Zn-on-Al substitutional defect near the amorphous Al2O3/amorphous InGaZnO4 heterointerface, 0.0 Å into the amorphous InGaZnO4 from interface 1, at a site bonded to 5 O / HISS (remark: one site in one model; a metastable level in HSE06; involves a charge at which the stack's own anions bond to each other; the same calculation in HSE06 missed its lab check) / transition level above valence band of amorphous InGaZnO4 (+1/0) 2.50 eV
breaking of the Si-O bond in a cluster model of SiGe, SiH(GeH3)2-OH, by HF with H3O⁺ participation in the aqueous phase, 3 further explicit waters, etchant at 1 mol/L, its parts already together, associative path / ωB97M-V/SMD//B3LYP-D4 (remark: this method missed its lab check) / gas-phase electronic part of the Gibbs energy barrier at 25 °C -40.8 kJ/mol / continuum solvation part of the Gibbs energy barrier at 25 °C 30.2 kJ/mol / zero-point part of the Gibbs energy barrier at 25 °C 3.0 kJ/mol / thermal enthalpy part of the Gibbs energy barrier at 25 °C 2.0 kJ/mol / entropic (-TΔS) part of the Gibbs energy barrier at 25 °C 49.4 kJ/mol
a-GaZnO (Ga:Zn = 1:5), Zn atom (neighbours O at 1.92, 1.97 and 2.07 Å; H at 1.61 Å; nearest metal Zn at 2.76 Å; 1.61 Å from the defect) at interstitial H (charge -1; as H on metal; nearest metals Zn at 1.6 Å, Zn at 1.7 Å, Zn at 2.7 Å, Zn at 2.9 Å and Zn at 3.0 Å) / HSE06 on r2SCAN geometries (remark: such values missed their lab check; a learned potential made the glass; usually not the lowest form at this charge; includes a lasting rearrangement of the glass) / quadrupole coupling C_Q of ⁶⁷Zn 22.4 MHz / field-gradient asymmetry η 0.33
a-In–Ga–Zn–O with cation ratio In:Ga:Zn = 2:1:2, O atom (bonded to 2 In and 2 Zn; 3.22 Å from the defect) (the lower in coupling of 2 such) at an O vacancy holding two H (charge 0; as two H on metals; the missing O was bonded to 2 In and 1 Zn; nearest metals Zn at 2.0 Å, In at 2.1 Å, Zn at 2.9 Å, In at 3.1 Å and Zn at 3.4 Å) / LAK on r2SCAN geometries (remark: such values missed their lab check; a learned potential made the glass; includes a lasting rearrangement of the glass) / quadrupole coupling C_Q of ¹⁷O 2.96 MHz
Si(OEt)4 adsorbed on bare Cu2O(111), coverage 0.81 per nm², intact / r2SCAN+rVV10 / shortest bond from adsorbate O to surface Cu 1.89 Å / shortest bond from adsorbate Si to surface O 1.71 Å / largest change in Si-O bond length on adsorption 0.247 Å / largest change in C-O bond length on adsorption 0.018 Å
SiH2I2* → SiHI2* + H* over Ni/Si-terminated NiSi(111) carrying 1.9 dmap/nm², 1.54 nm² cell, dmap: 1-dimethylamino-2-propoxide / harmonic transition-state theory on RPBE//rev-vdW-DF2 (remark: the layer has a lower arrangement that the search missed; the reactant is unbound in this method, so this means little) / log10 of the forward rate constant in s⁻¹ (200 °C) 11.7 / log10 of the forward rate constant in s⁻¹ (300 °C) 12.0 / log10 of the forward rate constant in s⁻¹ (400 °C) 12.1
aqueous Si-N bond-breaking etch reaction between two HF molecules and the Si(NH2)2(OH)-NH2 cluster model of SiN_x, 3 further explicit waters, etchant at 1 mol/L, its parts already together, associative path / LC-ωPBE-D3(BJ)/SMD//B3LYP-D4 (remark: this method missed its lab check; the change with temperature is unreliable; ωB97M-V's Si-N barriers are far below those from measured etch rates) / log10 of the Eyring rate per bond in s⁻¹ (80 °C, 1 mol/L of preassociated etchant) 5.2
pristine Ru(0001), ordered monolayer of the phosphonic acid C6H2F5O3P (R-PO(OH)2 → RPO3H* + ½ H2, R = pentafluorophenyl) / rev-vdW-DF2 (remark: not checked against measurements; a small difference, which magnifies errors) / reaction energy per added molecule (on going from 2.65 to 3.17 per nm², negative if favourable) -3.4 eV / reaction energy per added molecule (on going from 3.17 to 3.97 per nm², negative if favourable) -2.8 eV
reaction ZrCp2Cl2* + AlCl2* → ZrCp2Cl* + AlCl3* on Al-terminated D023-ZrAl3(110) / rev-vdW-DF2 (remark: this method puts whole depositions too far uphill) / reaction energy (each species adsorbed separately) -0.52 eV
a-In–Ga–Zn–O with cation ratio In:Ga:Zn = 2:1:3, Ga atom (bonded to 4 O; 1.38 Å from the defect) at an O vacancy (charge +2; the missing O was bonded to 2 Ga and 1 Zn; nearest metals Ga at 1.4 Å, Zn at 2.2 Å, Ga at 2.5 Å, Zn at 2.7 Å and Zn at 2.8 Å) / LAK on r2SCAN geometries (remark: such values missed their lab check; a learned potential made the glass; includes a lasting rearrangement of the glass) / quadrupole coupling C_Q of ⁷¹Ga 9.9 MHz
tetragonal (P42/nmc) ZrO2 with La on 6.25% of the cation sites and Nb on 6.25% of the cation sites, clamped to the polar phase's (001) plane at 0% biaxial strain, in its own lowest orientation, one quasi-random Zr28La2Nb2O64 cell / r2SCAN+rVV10 (remark: this method missed its lab check) / energy relative to the polar Pca21 film 6.0 meV per formula unit
MgF2 (110), ligand transfer F* + GeCl4 → Cl* + GeFCl3, which hands Cl to a top Mg atom (originally bonded to 5 F), 1.58 nm² cell / r2SCAN+rVV10 (remark: this method missed its lab check on barriers; the ligand ends on another atom; the products lie above the transition state; the saddle covers only part of the step) / overall barrier (largest rise from any state to a later one, desorption included) 1.19 eV